Simulation summary

We ran r2SCAN meta-GGA on LaNaGe2O6 (I-42m) (lattice fixed to that of NaLaSn2O6) and found that its conduction-band effective mass is 0.40 m_e.